First-principles data

According to DD-RSH-CAM, Ag on Al's site in wurtzite AlN in P63mc has a nearest-neighbour Ag–N distance, charge state +4 of 2.14 Å, a displacement of Ag from the lattice site in charge state +4 of 0.76 Å, a nearest-neighbour Ag–N distance, charge state +1 of 2.15 Å, a displacement of Ag from the lattice site in charge state +1 of 0.01 Å, a nearest-neighbour Ag–N distance, charge state 0 of 2.14 Å and a displacement of Ag from the lattice site in charge state 0 of 0.07 Å. At the ωB97X-D3(BJ) level, gaseous TiCl3(OPh) (name: trichloro(phenoxo)titanium) shows a ZPVE of 2.728 eV. According to CCSD(T)//PBE0-D3(BJ), the gas-phase reaction HfCp2Cl2 + H2O → HfCpCl2(OH) + CpH (remark: not checked against measurements) has an enthalpy of reaction at 298 K of 8.9 kJ mol⁻¹. At the DFT-LDA level, wurtzite-type Al0.75Sc0.25N with boron substituted on 8.33% of the cation sites ((0001) film at -1% biaxial strain, one quasi-random Al32Sc12B4N48 cell) (remark: the same calculation in HSE06 missed its lab check) shows a computed bandgap (counting any defect levels) of 2.26 eV. At the r2SCAN with a full core hole level, an O atom (of a hydroxyl; neighbours Ga at 1.91 Å (which has 5 O), In at 2.23 Å (6 O), Zn at 2.24 Å (6 O); H at 0.994 Å; 0.99 Å from the defect) at interstitial H (charge +1; as a hydroxyl; nearest metals Ga at 2.3 Å, Zn at 2.5 Å, In at 2.6 Å, In at 2.9 Å and Ga at 2.9 Å) in amorphous phase of In-Ga-Zn-O with 1:3:6 cation stoichiometry (remark: such values missed their lab check; a learned potential made the glass) shows a ΔE_onset (O K-edge XAS, relative to the same atom without the defect) of 1.93 eV and an O K-edge NEXAFS centroid shift referenced to the same atom without the defect of 1.16 eV. At the RPBE on rescaled r2SCAN geometries level, a free-standing [100] NW (diameter 1.05 nm) of nickel disilicide in No. 225 (36 atoms per repeat, as Ni12Si24) shows a density of states at the Fermi level of 0.292 states/(eV atom). According to ωB97M-V//r2SCAN+rVV10, NH3 adsorbed on hydroxylated hexagonal La2O3(0001), with 10.0 OH per nm² (coverage 0.83 per nm², intact) (remark: not checked against measurements; one of several forms of this termination; the surface is metastable, as it has a lower form; a bond of the surface opens) has an adsorption energy (negative if bound) of -0.64 eV. According to PBEsol ΔSCF on r2SCAN+rVV10 geometries, a C atom (in a molecule with no bond to the surface; bonded to 3 H and N; one of 10 alike) of intact adsorbed Ta(NMe2)5 on amorphous SiO2 surface at a coverage of 4.1 OH per nm² (coverage 0.69 per nm²) (remark: its lab check passed, but had no case like this; one small patch, and a learned potential made the glass; the surface is metastable, as it has a lower form; at best metastable, as a reacted form is lower) has a C 1s core-level binding energy (CLBE, from the surface's pre-adsorption vacuum level, aligned to one measured peak) of 290.49 eV. At the ωB97X-D3(BJ) level, the reactant complex of the gas-phase abstraction Ni(tmeda)Cl2 + OH → Ni(CH3N(CH3)CH2CHN(CH3)CH3)Cl2 + H2O (doublet; tmeda: tetramethylethylenediamine) (remark: spin-contaminated) shows a S − S(separated reactants) at 298 K and 1 bar of -176.2 J/(mol K), a bond length d_Ni–O of the additional bond between the two reacting species of 1.81 Å, a Mayer bond order (MBO) of the additional Ni–O bond linking the reactants of 0.91, a sum of Hirshfeld atomic charges Σq over the fragment from reactant 1 of 0.22 e and a net spin population (α − β) on the first reactant moiety of 1.04. At the RPBE//rev-vdW-DF2 level, the decomposition of chemisorbed or physisorbed CH3CH(CH3)CH3 to surface-bound CH3CH(CH2)CH3 and H on Al/Rh-terminated RhAl(110) (remark: the reactant is unbound in this method, so this means little) shows an activation energy from the adsorbed reactant of 1.06 eV. At the ωB97M-V/SMD//B3LYP-D4 level, the aqueous oxidation of the Si-Ge bond of Si(GeH3)2F-GeH3 (a cluster model of SiGe) by HO2⁻ (3 further explicit waters, etchant at 1 mol/L, multistep oxidation) (remark: this method missed its lab check; no saddle was found, so a constrained structure stands in for it) shows a relative Gibbs energy of TS1 (Si-O formation, 25 °C, separated reactants taken as zero) of 26.7 kJ mol⁻¹. According to PBE0-D3(BJ)//ωB97X-D3(BJ), the gas-phase dissociative electron attachment e⁻ + ZrMe → Zr + CH3⁻ (remark: not checked against measurements; a ground state's spin is unsure; an atom's spin-orbit lowering may be too small) has an Eth (thermochemical, 0 K) of 2.82 eV. At the PBEsol on HSE06 geometries level, nitrogen on the oxygen site (NO) in β-gallium sesquioxide (charge +2, spin 1/2, on the O site with 3 Ga at a mean 1.91 Å, about C1 symmetry, nucleus: Ga with 5 O at 1.92 to 2.09 Å and 1 N at 2.10 Å, 2.1 Å from the atom with the most spin) (remark: the isotropic part lacks core polarization) shows a gallium-69 contact hyperfine constant of -46.9 MHz and a b(⁶⁹Ga) (axial hf term, A∥ = a + 2b) of 2.06 MHz. At the r2SCAN+rVV10 level, tBuOH adsorbed on bare Ir(111) (coverage 0.98 per nm², intact) shows a q_ads (Bader, net) of 0.09 e and a Δφ upon adsorption of -1.29 eV. At the r2SCAN+rVV10 level, atomic chlorine on fluorine-terminated silicon (100) (2×1) with one fluorine per dimer atom (coverage 0.85 per nm²) (remark: a bond of the surface opens; some Bader basins are ill defined) shows a q_ads (Bader, net) of -0.74 e. At the r2SCAN+rVV10 level, the reaction Si-H + H2O → Si-OH + H2 of one molecule with one Si-H bond in a-Si:H with C_H = 10 at.% (simulation cell: H12Si108) (at one 1.5 Å bond picked for a low transition state, with the attacked Si bonded to H at 1.50, Si at 2.32, Si at 2.37 and Si at 2.38 Å, and the leaving H to 1 Si, with the molecule beside it, before it reacts) (remark: a learned potential made the glass; other bonds change too) shows a Si–H distance (attacked atom to leaving atom) of 1.50 Å, a distance between the attacked Si and the O of the molecule of 4.33 Å, an interatomic distance between the reacting molecule's O and the migrating H of 0.98 Å and a distance between the leaving H and the transferred H of 3.10 Å. According to PBEsol ΔSCF on r2SCAN+rVV10 geometries, a C atom (bonded to H, N and 2 C; one of 2 alike) of intact adsorbed SiH3(NiPr2) on clean (100)-oriented TiN surface (coverage 0.86 per nm²) (remark: not checked against measurements; the hole is probably overscreened in this small cell) has a core-level C 1s binding-energy shift (relative to C bonded to H, N and 2 C in gaseous SiH3(NiPr2), after adding the adsorbate-free surface's work function) of -1.90 eV. At the optB88-vdW//rev-vdW-DF2 level, HfI4 in C2/c (remark: not checked against measurements; has imaginary modes) shows a free energy of formation at 200 °C from solid hafnium and I2 gas at 1 bar, with harmonic phonons of -0.979 eV atom⁻¹, a free energy of formation at 300 °C from solid hafnium and I2 gas at 1 bar, with harmonic phonons of -0.919 eV atom⁻¹ and a free energy of formation at 400 °C from solid hafnium and I2 gas at 1 bar, with harmonic phonons of -0.860 eV atom⁻¹. At the HSE06-D3(BJ)//r2SCAN+rVV10 level, tetrakis(dimethylamido)hafnium adsorbed on a full inhibitor layer of trichloro(propyl)silane (bound by Si(nPr)Cl3 + H* → SiC3H7Cl2* + HCl; 2.6 per nm²) on amorphous Si3N4 surface with 4.3 NH2 nm⁻² and 4.3 NH nm⁻² (1.16 nm² cell) (remark: not checked against measurements; one patch of a glass that a learned potential made; the slab has a lower form) shows a molecular adsorption energy, E(surface + molecule) − E(surface) − E(molecule) of -0.83 eV. According to PBE0-D3(BJ)//ωB97X-D3(BJ), gas-phase dissociative attachment (e + TiF(NH3) → NH3 + TiF⁻) (remark: not checked against measurements; a ground state's spin is unsure) has an Eth (thermochemical, 0 K) of 0.18 eV. At the transition-state theory on ωB97M-V//r2SCAN+rVV10 level, the reaction N2H4(g) + H* → N2H3* + H2(g) (exchange with a surface group; the molecule's H atom bonds to the surface group's H atom, and the rest of the molecule stays on the surface) at a surface Ga atom on GaN (10-10) surface, otherwise clean (1.32 nm² cell) (remark: not checked against measurements; the barrier may be largely the molecule's release from another site) shows a log10 of the number of barrier crossings per second per free site from the gas at 1 Torr, 700 °C of 0.5, a log10 of the number of barrier crossings per second per free site from the gas at 1 Torr, 900 °C of 0.7, a log10 of the number of barrier crossings per second per free site from the gas at 1 Torr, 1100 °C of 0.8, a log10 k (s⁻¹) for barrier crossing from the adsorbed state, 700 °C of 2.0, a log10 k (s⁻¹) for barrier crossing from the adsorbed state, 900 °C of 4.0 and a log10 k (s⁻¹) for barrier crossing from the adsorbed state, 1100 °C of 5.4. At the PBE0-D3(BJ)/SMD//B3LYP-D4 level, the aqueous reaction CH3C(O)OOH + H14F2Si10 (SMILES F[Si]1(F)[SiH]2[SiH2][SiH]3[SiH2][SiH]([SiH2]2)[SiH2][SiH]1[SiH2]3) → CH3COOH + H14F2OSi10 (SMILES F[Si]1(F)O[SiH]2[SiH2][SiH]3[SiH2][SiH]([SiH2]2)[SiH2][SiH]1[SiH2]3) (undissociated molecules at 1 mol/L in pure water, no explicit solvent) (remark: checked against only a few measurements) shows a change in Gibbs energy on reaction at 25 °C of -494.5 kJ mol⁻¹. According to rev-vdW-DF2, CH3C(C)NH2 adsorbed on Rh(111) (remark: this method missed its lab check) has a ΔE_form with CH4, NH3 and H2 gases as the energy reference of 1.97 eV. At the DFT-LDA level, 4-layer MoSe2 with AbA BcB CaC AbA stacking (sites lettered from the bottom, anions in capitals, in an applied vertical field D/ε0, positive upward, atoms held fixed, steps are vacuum above minus below, without the applied field's own drop) (remark: not checked against measurements) shows a Δφ (D/ε0 = -2 V/nm) of -4726.4 mV, a Δφ (D/ε0 = -1 V/nm) of -2467.5 mV, a Δφ (D/ε0 = -0.4 V/nm) of -1111.9 mV, a Δφ (D/ε0 = 0 V/nm) of -208.0 mV, a Δφ (D/ε0 = 0.4 V/nm) of 696.0 mV and a Δφ (D/ε0 = 1 V/nm) of 2051.6 mV. At the ωB97M-V//ωB97X-D3(BJ) level, gaseous Ru(cod)(CO) (name: carbonyl(1,5-cyclooctadiene)ruthenium) (remark: not checked against measurements) shows a vertical ionization potential of 6.68 eV, an adiabatic ionization energy of 6.09 eV, an EA_v of 0.47 eV, an adiabatic electron affinity of 0.82 eV and a vertical electron detachment energy of the anion of 1.16 eV. At the HSE06 ΔSCF on r2SCAN+rVV10 geometries level, a surface Ga atom (bonded to 5 O; 4.4 Å below the adsorbate-free surface's top heavy atom) beside intact adsorbed BCl3 on amorphous InGaZnO4 surface at a coverage of 6.9 OH per nm² (coverage 0.86 per nm²) (remark: its lab check passed, but had no case like this; one small patch, and a learned potential made the glass; the surface is metastable, as it has a lower form; its calibration, in a metal, may not carry over; a bond of the surface opens) shows a Ga 2p3/2 core-level binding energy (CLBE, from the surface's pre-adsorption vacuum level, aligned to one measured peak) of 1122.08 eV. According to HSE06 on r2SCAN geometries, heavily antimony-doped 3C-SiC (F-43m) with 1.56% silicon-site substitution (7.6×10²⁰ cm⁻³) (periodic array of neutral dopants, at the undoped r2SCAN lattice, no spin-orbit coupling) (remark: not checked against measurements) has an EV(doped) − EV(undoped) with the host cores aligned of -0.031 eV, a spectral weight retained by the valence band edge of 99 %, a Sb share of the VB edge of 0.6 %, a CBM shift upon doping, with host-core alignment of -0.074 eV, a Bloch character retained by the conduction band edge of 99 % and a Sb character at the bottom of the conduction band of 4.6 %. At the r2SCAN+rVV10 level, lanthanum- and yttrium-doped Pca2_1 HfO2 with the two dopants on 6.25% and 6.25% of the cation sites respectively and 3.12% of the O sites vacant for charge compensation (stress-free, one quasi-random Hf28La2Y2O62 cell, single domain, axis 1 the long one and 3 along the polarization as counted from fluorite) (remark: not checked against measurements) shows a d33 piezoelectric coefficient of -1.8 pm/V, a d31 piezoelectric coefficient of 1.4 pm/V, a d32 piezoelectric coefficient of -2.9 pm/V, a d15 piezoelectric coefficient of 0.7 pm/V, a d24 piezoelectric coefficient of 12.4 pm/V and a piezoelectric strain coefficient d33,f of a laterally clamped film, along c of -2.41 pm/V. According to LC-ωPBE-D3(BJ)/SMD//B3LYP-D4, Si(OH)F2–OSi(OH)3 + H2O (aqueous Si–O cleavage assisted by H3PO4, SiO2 cluster model) (3 further explicit waters, etchant at 1 mol/L, associative path) (remark: this method missed its lab check) has a G_rel of the 4th TS (Si–O bond-breaking step, 25 °C, separated reactants as reference) of 57.7 kJ mol⁻¹ and a product-complex free energy at 25 °C, referenced to the free reactants of 17.9 kJ mol⁻¹. According to RPBE//rev-vdW-DF2, the surface reaction Hf(NH)I(ads) → Hf(HI)N(ads) on HfN(100) with Hf/N termination (remark: this method puts whole depositions too far uphill; the program warned about an electronic state) has an energy change of the surface reaction, each species adsorbed on its own of 2.90 eV. According to HSE06 ΔSCF on r2SCAN geometries, fluorine on the oxygen site complexed with interstitial hydrogen (F_O–H_i) in wurtzite beryllium monoxide in No. 186 (charge 0, atom: O with 4 Be at 1.63 to 1.67 Å, 2.7 Å from the defect) (remark: such values missed their lab check) has an EB(O 1s) − EB(O 1s, perfect crystal) of 0.18 eV. At the r2SCAN + T-matrix and Boltzmann transport level, oxygen on a lattice site (OGe) in diamond-cubic germanium in No. 227 (neutral, O relaxed off the site, 1e20 defects/cm³, 300 K, relaxation-time approximation) (remark: this method missed its lab check; rough, as an atom is too loosely held to be harmonic; sensitive to a small gap between the defect's levels) shows a phonon frequency f_50 at 50% of the accumulated κph of 0.84 THz and a phonon MFP at 50% thermal conductivity accumulation of 680 nm.